Simulation summary

C18H16O4S2 [P21/c], at 2 GPa by r²SCAN+D4 => conduction-band effective mass 7.47 mₑ
P₈SiSn₃Zn₄ [C2], -1.2% biaxial strain in the (001) plane by PBEsol (remark: doubtful) => conduction-band effective mass 0.31 mₑ
magnesium metagermanate [P4mm], on the lattice of MgTiO3 by r²SCAN+D3(BJ) => conduction-band effective mass 0.20 mₑ
AlH₅Na₂ [P4/mmm] by LDA => conduction-band effective mass 0.41 mₑ
Ca3VN3 [Cmcm] by PBEsol => conduction-band effective mass 0.94 mₑ
Ba₄Ca₂GeSnTe₈ [C2/m], +1.5% shear strain between [001] and [010] by PBEsol => conduction-band effective mass 0.40 mₑ
CaPbSnSrTe₄ [P2/m], +3% uniaxial strain along [010], other dimensions held by PBEsol => conduction-band effective mass 0.19 mₑ
MgAl2Se4 [Aem2] by LDA => conduction-band effective mass 0.22 mₑ
lithium hexafluorostannate [R3], on the lattice of Li2PbF6 by PBEsol+D3 => conduction-band effective mass 0.87 mₑ
Mg₄Se₂Te₃Zn [C2/m] by PBEsol => conduction-band effective mass 0.22 mₑ
CaAgTeF [P4/nmm], -0.5% uniaxial strain along [001] by AM05 => conduction-band effective mass 0.21 mₑ
zircon-type ytterbium arsenate, -3% uniaxial strain along [001] by MS0 => conduction-band effective mass 0.42 mₑ
CaN6 [Fddd], -1.2% biaxial strain in the (100) plane by r2SCAN => conduction-band effective mass 0.83 mₑ
HfTiNi2Si2 [R3m], -1.5% biaxial strain in the (0001) plane, other dimensions held by r2SCAN => conduction-band effective mass 0.77 mₑ
BiCsInK [R3m], at 0.5 GPa by r2SCAN => conduction-band effective mass 0.43 mₑ
Mg2SeS [P-4m2], -2% uniaxial strain along [100] by r2SCAN => conduction-band effective mass 0.27 mₑ
C₉H₅N [P1̄], +1.5% biaxial strain in the (001) plane by r²SCAN+D3(BJ) => conduction-band effective mass 2.03 mₑ
sodium niobate [P4mm], +3.6% shear strain between [001] and [110] by r2SCAN => conduction-band effective mass 0.51 mₑ
O₅SnW [C2], +3% uniaxial strain along [010], other dimensions held by r2SCAN => conduction-band effective mass 1.47 mₑ
krypton [Fm3̄m] by LDA => conduction-band effective mass 0.40 mₑ; vs observed: Kr (solid, Fm-3m): electron mass 0.5 m_e (from Wannier series of methyl iodide impurity, impurity absorption spectra)
S₂ScTl [R3̄m] by r2SCAN => conduction-band effective mass 0.82 mₑ
anorpiment (arsenic trisulfide) [P1̄], at 2 GPa by rev-vdW-DF2 => conduction-band effective mass 0.50 mₑ
AsBGaP [Pmm2] by SCAN => conduction-band effective mass 0.26 mₑ
F₃Ga₂ [C2/m], at 8 GPa by PBEsol => conduction-band effective mass 0.54 mₑ
CSe [Pnma] by LMBJ (remark: doubtful) => conduction-band effective mass 1.69 mₑ
GeHfIrMn [F4̄3m] by HISS => conduction-band effective mass 0.56 mₑ
C₂H₄N₂O₂ [P2₁/c], at 1.5 GPa by HSE06+D3 => conduction-band effective mass 1.17 mₑ
BiCl₆Ga [R3̄] by r2SCAN => conduction-band effective mass 0.87 mₑ
S₂Se₃TeZn₆ [Pm] by LDA => conduction-band effective mass 0.10 mₑ
Bi₂CuKO₂Se₂ [P4̄m2] by PBEsol => conduction-band effective mass 0.14 mₑ
AsCa₂Cs₂P [P4mm] by AM05 => conduction-band effective mass 0.33 mₑ
C₂₈H₃₀O₂S₂ [P1̄], at 4 GPa by SCC-DFTB+LJ (tight binding) (remark: doubtful) => conduction-band effective mass 8.20 mₑ